Calculations on La6Bi2SbTe3 [C2/m] with r2SCAN+rVV10 yield a 5d orbital population per La atom (occupied states) of 2.1, a 4f orbital population per La atom (occupied states) of 0.2, an occupied La 4f band center relative to the Fermi level of -1.97 eV, a 6s orbital population per Bi atom (occupied states) of 1.6, an occupied Bi 6s band center relative to the Fermi level of -10.89 eV and a 6p orbital population per Bi atom (occupied states) of 3.7.

Calculations on orthorhombic BaLa2GeN4 [#63] with DFT-r2SCAN yield a 5p orbital population per Ba atom (occupied states) of 5.9, a Ba 5p-band center vs. VBM (occupied states) of -12.56 eV, a 5d orbital population per La atom (occupied states) of 1.5, a La 5d-band center vs. VBM (occupied states) of -1.99 eV, a 4f orbital population per La atom (occupied states) of 0.2 and a La 4f-band center vs. VBM (occupied states) of -1.16 eV.

Calculations on tetragonal Rh2PdSb [#139] with DFT-r2SCAN yield a 4d orbital population per Rh atom (occupied states) of 8.5, an occupied Rh 4d band center relative to the Fermi level of -2.43 eV, a 4d orbital population per Pd atom (occupied states) of 9.3, an occupied Pd 4d band center relative to the Fermi level of -2.87 eV, a 5s orbital population per Sb atom (occupied states) of 1.5 and an occupied Sb 5s band center relative to the Fermi level of -10.69 eV.

With DFT-r2SCAN, we obtain for tetragonal Zr2Pd9Sn [#123] a 4d orbital population per Zr atom (occupied states) of 2.8, an occupied Zr 4d band center relative to the Fermi level of -3.49 eV, a 4d orbital population per Pd atom (occupied states) of 9.3, an occupied Pd 4d band center relative to the Fermi level of -3.42 eV, a 5s orbital population per Sn atom (occupied states) of 1.4 and an occupied Sn 5s band center relative to the Fermi level of -7.91 eV.

With DFT-r2SCAN, we obtain for tetragonal La2Pt4GeAs3 [#115] a 4s orbital population per Ge atom (occupied states) of 1.5, an occupied Ge 4s band center relative to the Fermi level of -8.86 eV, a 4p orbital population per Ge atom (occupied states) of 2.7, an occupied Ge 4p band center relative to the Fermi level of -3.80 eV, a 4s orbital population per As atom (occupied states) of 1.6 and an occupied As 4s band center relative to the Fermi level of -11.91 eV.

With DFT-r2SCAN, we obtain for trigonal Cs3Tl(SeO4)2 [#164] a 4p orbital population per Se atom (occupied states) of 1.4, a Se 4p-band center vs. VBM (occupied states) of -4.94 eV, a 2p orbital population per O atom (occupied states) of 4.9 and an O 2p-band center vs. VBM (occupied states) of -1.84 eV.

With DFT-r2SCAN, we obtain for monoclinic Ba2InGe3 [#8] a 4s orbital population per Ge atom (occupied states) of 1.5, an occupied Ge 4s band center relative to the Fermi level of -8.41 eV, a 4p orbital population per Ge atom (occupied states) of 3.1 and an occupied Ge 4p band center relative to the Fermi level of -2.62 eV.

With r2SCAN+rVV10, we obtain for monoclinic CuVO(SeO3)2 [#14] a 3d orbital population per Cu atom (occupied states) of 9.2, a Cu 3d-band center vs. VBM (occupied states) of -2.74 eV, a 3d orbital population per V atom (occupied states) of 3.0, a V 3d-band center vs. VBM (occupied states) of -3.50 eV, a 4p orbital population per Se atom (occupied states) of 2.0 and a Se 4p-band center vs. VBM (occupied states) of -6.49 eV.

Calculations on Hf4AlSi [I422] with DFT-r2SCAN yield a 5d orbital population per Hf atom (occupied states) of 3.0, an occupied Hf 5d band center relative to the Fermi level of -1.36 eV, a 3p orbital population per Al atom (occupied states) of 2.4, an occupied Al 3p band center relative to the Fermi level of -2.49 eV, a 3p orbital population per Si atom (occupied states) of 3.1 and an occupied Si 3p band center relative to the Fermi level of -2.97 eV.

With DFT-r2SCAN, we obtain for trigonal CsEu(SO4)2 [#147] a 5p orbital population per Cs atom (occupied states) of 6.0, a Cs 5p-band center vs. VBM (occupied states) of -5.56 eV, a 5d orbital population per Eu atom (occupied states) of 1.1, a Eu 5d-band center vs. VBM (occupied states) of -4.23 eV, a 4f orbital population per Eu atom (occupied states) of 6.2 and a Eu 4f-band center vs. VBM (occupied states) of -0.83 eV.

Calculations on C12H13CsO9 [P-1] with r2SCAN+rVV10 yield a 2p orbital population per O atom (occupied states) of 4.7 and an O 2p-band center vs. VBM (occupied states) of -3.85 eV.

With r2SCAN+rVV10, we obtain for monoclinic C14H18Cl2N2Pt [#14] a 2p orbital population per N atom (occupied states) of 3.4, a N 2p-band center vs. VBM (occupied states) of -5.69 eV, a 1s orbital population per H atom (occupied states) of 0.7, a H 1s-band center vs. VBM (occupied states) of -5.53 eV, a 5d orbital population per Pt atom (occupied states) of 8.5 and a Pt 5d-band center vs. VBM (occupied states) of -1.79 eV.

With DFT-r2SCAN, we obtain for tetragonal La2TaIr4Si3 [#115] a 5d orbital population per La atom (occupied states) of 2.2, an occupied La 5d band center relative to the Fermi level of -2.88 eV, a 4f orbital population per La atom (occupied states) of 0.2, an occupied La 4f band center relative to the Fermi level of -2.23 eV, a 5d orbital population per Ta atom (occupied states) of 3.9 and an occupied Ta 5d band center relative to the Fermi level of -3.09 eV.

With DFT-r2SCAN, we obtain for orthorhombic Sc5Ir6Sn [#71] a 3d orbital population per Sc atom (occupied states) of 1.9, an occupied Sc 3d band center relative to the Fermi level of -3.22 eV, a 5d orbital population per Ir atom (occupied states) of 8.1, an occupied Ir 5d band center relative to the Fermi level of -3.27 eV, a 5s orbital population per Sn atom (occupied states) of 1.3 and an occupied Sn 5s band center relative to the Fermi level of -9.21 eV.

With DFT-r2SCAN, we obtain for NZP-type CsHf2(PO4)3 a 2p orbital population per O atom (occupied states) of 5.0 and an O 2p-band center vs. VBM (occupied states) of -2.59 eV.

With DFT-r2SCAN, we obtain for monoclinic Pd2AgSn8 [#12] a 5p orbital population per Sn atom (occupied states) of 2.4 and an occupied Sn 5p band center relative to the Fermi level of -3.19 eV.

Calculations on orthorhombic Ca2LaPt [#63] with DFT-r2SCAN yield a 5d orbital population per La atom (occupied states) of 2.5, an occupied La 5d band center relative to the Fermi level of -1.62 eV, a 4f orbital population per La atom (occupied states) of 0.1, an occupied La 4f band center relative to the Fermi level of -2.46 eV, a 5d orbital population per Pt atom (occupied states) of 9.2 and an occupied Pt 5d band center relative to the Fermi level of -3.49 eV.

With DFT-r2SCAN, we obtain for hexagonal Sr2NiAgP2 [#187] a 3d orbital population per Ni atom (occupied states) of 9.0, an occupied Ni 3d band center relative to the Fermi level of -1.14 eV, a 4d orbital population per Ag atom (occupied states) of 9.8, an occupied Ag 4d band center relative to the Fermi level of -5.46 eV, a 3p orbital population per P atom (occupied states) of 4.5 and an occupied P 3p band center relative to the Fermi level of -2.67 eV.

With DFT-r2SCAN, we obtain for orthorhombic AgAlSeS [#24] a 4d orbital population per Ag atom (occupied states) of 9.9, an Ag 4d-band center vs. VBM (occupied states) of -2.81 eV, a 3p orbital population per Al atom (occupied states) of 1.6, a 4p orbital population per Se atom (occupied states) of 4.8, a Se 4p-band center vs. VBM (occupied states) of -2.58 eV and a 3p orbital population per S atom (occupied states) of 4.8.

With DFT-r2SCAN, we obtain for orthorhombic RaTa2O6 [#55] a 5d orbital population per Ta atom (occupied states) of 2.3, a Ta 5d-band center vs. VBM (occupied states) of -3.79 eV, a 2p orbital population per O atom (occupied states) of 5.0 and an O 2p-band center vs. VBM (occupied states) of -2.42 eV.

With DFT-r2SCAN, we obtain for orthorhombic Ti6GaC4 [#63] a 3d orbital population per Ti atom (occupied states) of 2.8, an occupied Ti 3d band center relative to the Fermi level of -2.49 eV, a 4s orbital population per Ga atom (occupied states) of 1.2, an occupied Ga 4s band center relative to the Fermi level of -6.68 eV, a 4p orbital population per Ga atom (occupied states) of 2.6 and an occupied Ga 4p band center relative to the Fermi level of -2.18 eV.

With DFT-r2SCAN, we obtain for orthorhombic Fe3Pt13 [#38] a 3d orbital population per Fe atom (occupied states) of 6.4, an occupied Fe 3d band center relative to the Fermi level of -3.78 eV, a 5d orbital population per Pt atom (occupied states) of 9.0 and an occupied Pt 5d band center relative to the Fermi level of -3.50 eV.

Calculations on BaMg6In4 [P-6m2] with DFT-r2SCAN yield a 5p orbital population per Ba atom (occupied states) of 6.0, an occupied Ba 5p band center relative to the Fermi level of -14.21 eV, a 5s orbital population per In atom (occupied states) of 1.6, an occupied In 5s band center relative to the Fermi level of -5.70 eV, a 5p orbital population per In atom (occupied states) of 3.4 and an occupied In 5p band center relative to the Fermi level of -2.16 eV.

Calculations on triclinic Ag5In4 [#2] with DFT-r2SCAN yield a 4d orbital population per Ag atom (occupied states) of 9.8, an occupied Ag 4d band center relative to the Fermi level of -5.15 eV, a 5s orbital population per In atom (occupied states) of 1.3, an occupied In 5s band center relative to the Fermi level of -5.63 eV, a 5p orbital population per In atom (occupied states) of 2.3 and an occupied In 5p band center relative to the Fermi level of -3.51 eV.